Simulation summary

Compound; Symmetry; Case; Theory; Remark; Result
cubic GaAs; -; As vacancy adjacent to O incorporated on the As sublattice, μ_tot(q = +2) = 0 μB, μ_tot(q = +1) = 1 μB, q = +2 in a metastable atomic configuration; DD-r²SCAN; one charge is never the lowest (negative U); "(+1/+2) thermodynamic transition level above the valence band edge 0.41 eV; (+1/+2) thermodynamic transition level below the conduction band edge 0.94 eV"
CuAu-I Ga0.5Al0.5As; -; Re incorporated on the Ga sublattice, alloy with ordered site occupancies; r²SCAN with HSE06 band edges; "spin-orbit coupling matters here, and is left out; less sure for a partly filled d or f shell; a charge may not be stable"; "(+1/+2) thermodynamic transition level above the valence band edge 0.13 eV; (+1/+2) thermodynamic transition level below the conduction band edge 1.72 eV; (−1/0) thermodynamic transition level above the valence band edge 1.76 eV; (−1/0) thermodynamic transition level below the conduction band edge 0.09 eV"
HfZrO4; Pc; Ta on Hf's site next to interstitial H, an ordered alloy, in its lowest form at each charge; HSE; not checked against measurements; "(−2/−1) thermodynamic transition level above the valence band edge 4.93 eV; pressure coefficient of the (-1/-2) charge transition level with respect to the valence band edge 15 meV/GPa; pressure coefficient of EC − ε(-1/-2) -5 meV/GPa"
ordered Sc0.125Al0.875N; Cm; Pb incorporated on the Al sublattice, ordered compound, not a random alloy, Wyckoff site 2a, 4 × N at d_avg = 1.91 Å; DD-RSH-CAM; "spin-orbit coupling matters here, and is left out; a charge may not be stable; this method missed its lab check"; "(−2/−1) thermodynamic transition level above the valence band edge 5.71 eV; (−2/−1) thermodynamic transition level below the conduction band edge 0.29 eV; (−3/−2) thermodynamic transition level above the valence band edge 5.98 eV; (−3/−2) thermodynamic transition level below the conduction band edge 0.03 eV"
Bi3SbTe6; R-3m; Br incorporated on the Te sublattice, ordered compound, not a random alloy, Wyckoff site 3a, 6 × Bi at d_avg = 3.26 Å; DD-RSH-CAM + a hydrogenic model with r²SCAN's band mass; "spin-orbit coupling matters here, and is left out; this method missed its lab check"; "(0/+1) thermodynamic transition level above the valence band edge 0.56 eV; (0/+1) thermodynamic transition level below the conduction band edge 0.00 eV"
sinoite (Si2N2O); -; C incorporated on the N sublattice adjacent to B incorporated on the Si sublattice, most stable geometry for each charge state; DD-r²SCAN; "the pair may not be bound; its two charges lie on unlike sites or axes; not checked against measurements"; "(−2/−1) thermodynamic transition level above the valence band edge 5.14 eV; pressure coefficient of the (-1/-2) charge transition level with respect to the valence band edge 22 meV/GPa; pressure coefficient of EC − ε(-1/-2) 41 meV/GPa"
rhombohedral LaAlO3; -; C in an interstitial position; DD-RSH-CAM; "r2SCAN misplaces the host's 4f levels; a lower state may be missing; the host's gap may be too wide; this method missed its lab check"; "(−2/−1) thermodynamic transition level above the valence band edge 4.86 eV; (−2/−1) thermodynamic transition level below the conduction band edge 1.56 eV"
C-type Sc2O3; -; O vacancy, N↑ − N↓ equivalent to 1 μB at q = +1 and 0 μB at q = 0; r²SCAN; this method missed its lab check; "(0/+1) thermodynamic transition level above the valence band edge 3.48 eV; (0/+1) thermodynamic transition level below the conduction band edge 0.96 eV"
ordered Mg0.125Zn0.875Se; F-43m; Ir incorporated on the Mg sublattice, alloy with ordered site occupancies; HSE; "spin-orbit coupling matters here, and is left out; less sure for a partly filled d or f shell; the host's gap may be too narrow"; "(0/+1) thermodynamic transition level above the valence band edge 0.79 eV; (0/+1) thermodynamic transition level below the conduction band edge 1.71 eV; (−1/0) thermodynamic transition level above the valence band edge 2.36 eV; (−1/0) thermodynamic transition level below the conduction band edge 0.14 eV"
Sb interstitial in a-Si3N4; -; ensemble mean over amorphous models, lowest-energy site in each; r²SCAN+rVV10 on r²SCAN geometries; "not checked against measurements; a learned potential made the glass; charge or spin leaves the guest in some cells; the guest binds to a flaw of the glass in some cells"; (0/+1) thermodynamic transition level above the valence band edge 1.63 eV
ordered Ga0.75Al0.25P; P-43m; Ce incorporated on the Ga sublattice, alloy with ordered site occupancies; r²SCAN with HSE06 band edges; "less sure for a partly filled d or f shell; not checked against measurements"; "(0/+1) thermodynamic transition level above the valence band edge 0.45 eV; (0/+1) thermodynamic transition level below the conduction band edge 1.84 eV"
α-quartz SiO2; -; Sn incorporated on the Si sublattice adjacent to S incorporated on the O sublattice, μ_tot(q = +3) = 1 μB, μ_tot(q = +2) = 0 μB, q = +2 in a metastable atomic configuration; HISS; "it has rearranged away from the named sites; one charge is never the lowest (negative U); an unsure charge correction; this method missed its lab check"; "(+2/+3) thermodynamic transition level above the valence band edge 2.23 eV; (+2/+3) thermodynamic transition level below the conduction band edge 6.74 eV"
monoclinic HfO2; -; O vacancy adjacent to the Hf vacancy, O site surrounded by 3 Hf atoms averaging 2.08 Å away, m_tot(q = -2) = 0 μB, m_tot(q = -3) = 1 μB, q = -3 not in its ground-state configuration; HSE; -; "(−3/−2) thermodynamic transition level above the valence band edge 5.26 eV; (−3/−2) thermodynamic transition level below the conduction band edge 0.46 eV"
cristobalite-like GeSe2; I-42d; Nb incorporated on the Ge sublattice; HSE; "less sure for a partly filled d or f shell; the host's gap may be too narrow; this method missed its lab check"; "(0/+1) thermodynamic transition level above the valence band edge 0.80 eV; (0/+1) thermodynamic transition level below the conduction band edge 1.65 eV; (−2/0) thermodynamic transition level above the valence band edge 1.80 eV; (−2/0) thermodynamic transition level below the conduction band edge 0.64 eV"
2H-AlN; -; Cr incorporated on the Al sublattice, N↑ − N↓ equivalent to 2 μB at q = +1 and 3 μB at q = 0; DD-r²SCAN; -; "(0/+1) thermodynamic transition level above the valence band edge 2.75 eV; (0/+1) thermodynamic transition level below the conduction band edge 3.89 eV"
BiSbTe3; P2/m; Ga incorporated on the Sb sublattice, alloy with ordered site occupancies; G0W0 from r²SCAN + r²SCAN+rVV10 relaxation energies; "an unsure finite-size correction; a charge may not be stable; a lower state may be missing; spin-orbit coupling matters here, and is left out; not converged with the cell's size; not checked against measurements"; (−2/0) thermodynamic transition level above the valence band edge 0.38 eV